compound & space group & case & method & remark & result \\
\hline
beta-Ga₂O₃ & - & Nᵢ defect, total magnetization (μB): 1 for q = 0, 0 for q = -1, metastable minimum for q = 0 & DD-r2SCAN & the host also self-traps holes; such values missed their lab check & photon energy of vertical emission on hole capture at charge -1, if radiative 1.79 eV; E_abs for hole photoemission to the valence band from q = 0 (vertical) 5.12 eV \\
monoclinic O₂Zr & - & Re_Zr defect, N↑ − N↓ equivalent to 1 μB at q = -4 and 0 μB at q = -5 & r²SCAN & one charge is never the lowest (negative U); the host also self-traps holes; such energies were too low in their lab check & photon energy of vertical emission on hole capture at charge -5, if radiative 3.38 eV \\
beta-Si3N4 & P63/m & interstitial Si, net spin 1 μB at charge +3 and 0 μB at charge +2, in a metastable form at charge +2 & HSE06 & such energies were too low in their lab check & vertical emission energy for radiative electron capture at charge state +3 4.23 eV; E_abs for hole photoemission to the valence band from q = +3 (vertical) 1.54 eV \\
monoclinic HfO2 & P21/c & La on Hf's site, net spin 1 μB at charge 0 and 0 μB at charge -1 & r²SCAN & such energies were too low in their lab check & vertical emission energy for radiative electron capture at charge state 0 3.23 eV \\
Si-I & - & Irᵢ defect, N↑ − N↓ equivalent to 0 μB at q = +1 and 1 μB at q = 0 & DD-r2SCAN & the spin is unsure; such values missed their lab check & vertical emission energy for radiative electron capture at charge state +1 0.80 eV; vertical photoionisation energy for electron release from charge state 0 1.00 eV; photon energy of vertical emission on hole capture at charge 0, if radiative 0.15 eV; E_abs for hole photoemission to the valence band from q = +1 (vertical) 0.35 eV \\
wurtzite GaN & - & Li_Ga defect, N↑ − N↓ equivalent to 1 μB at q = -1 and 0 μB at q = -2 & HISS & such values missed their lab check & vertical emission energy for radiative electron capture at charge state -1 1.55 eV; vertical photoionisation energy for electron release from charge state -2 3.30 eV; photon energy of vertical emission on hole capture at charge -2, if radiative 0.76 eV; E_abs for hole photoemission to the valence band from q = -1 (vertical) 2.51 eV \\
monoclinic GaInO₄Zn & No. 10 & Hg_Ga defect, cation-ordered structure, total magnetic moment 0 μB for q = +1 and 1 μB for q = 0 & HISS & a lower electronic state was found; such values missed their lab check & vertical emission energy for radiative electron capture at charge state +1 2.36 eV; E_abs for hole photoemission to the valence band from q = +1 (vertical) 1.68 eV \\
4H-CSi & - & Rhᵢ defect, total magnetization (μB): 2 for q = +1, 1 for q = 0, metastable minimum for q = +1 & HSE06 & such energies were too low in their lab check & vertical emission energy for radiative electron capture at charge state +1 1.63 eV; vertical photoionisation energy for electron release from charge state 0 2.77 eV; photon energy of vertical emission on hole capture at charge 0, if radiative 0.37 eV; E_abs for hole photoemission to the valence band from q = +1 (vertical) 1.51 eV \\
sinoite (N₂OSi₂) & - & V_Si defect, total magnetization (μB): 0 for q = 0, 1 for q = -1, metastable minimum for q = -1 & r²SCAN & one charge is never the lowest (negative U); such energies were too low in their lab check & vertical emission energy for radiative electron capture at charge state 0 1.98 eV; vertical photoionisation energy for electron release from charge state -1 4.09 eV; photon energy of vertical emission on hole capture at charge -1, if radiative 1.53 eV; E_abs for hole photoemission to the valence band from q = 0 (vertical) 3.65 eV \\
monoclinic HfO₄Zr & No. 7 & Cu_Hf defect, N↑ − N↓ equivalent to 3 μB at q = 0 and 2 μB at q = -1 & DD-r2SCAN & the same atoms are lower as another defect; the spin is unsure; such values missed their lab check & vertical emission energy for radiative electron capture at charge state 0 3.61 eV; vertical photoionisation energy for electron release from charge state -1 6.08 eV \\
cubic GaP & - & technetium dopant on a gallium site, net spin 0 μB at charge 0 and 1 μB at charge -1 & HISS & such values missed their lab check & vertical emission energy for radiative electron capture at charge state 0 0.46 eV; vertical photoionisation energy for electron release from charge state -1 0.85 eV; photon energy of vertical emission on hole capture at charge -1, if radiative 1.69 eV; E_abs for hole photoemission to the valence band from q = 0 (vertical) 2.08 eV \\
alpha-quartz O₂Si & - & Irᵢ defect, total magnetization (μB): 0 for q = -1, 1 for q = -2, metastable minimum for q = -1 & HISS & such values missed their lab check & vertical emission energy for radiative electron capture at charge state -1 0.38 eV; vertical photoionisation energy for electron release from charge state -2 3.55 eV; photon energy of vertical emission on hole capture at charge -2, if radiative 5.42 eV; E_abs for hole photoemission to the valence band from q = -1 (vertical) 8.59 eV \\
zinc-blende GeSi & - & Feᵢ defect, ordered alloy, total magnetic moment 3 μB for q = +1 and 2 μB for q = 0 & r²SCAN & such energies were too low in their lab check & vertical emission energy for radiative electron capture at charge state +1 0.55 eV; vertical photoionisation energy for electron release from charge state 0 0.74 eV; E_abs for hole photoemission to the valence band from q = +1 (vertical) 0.22 eV \\
Ge-I & - & Hᵢ-V_Ge complex, N↑ − N↓ equivalent to 1 μB at q = -2 and 0 μB at q = -3 & DD-r2SCAN & less sure for a partly filled level; such values missed their lab check & vertical emission energy for radiative electron capture at charge state -2 0.06 eV; vertical photoionisation energy for electron release from charge state -3 0.16 eV; photon energy of vertical emission on hole capture at charge -3, if radiative 0.54 eV; E_abs for hole photoemission to the valence band from q = -2 (vertical) 0.64 eV \\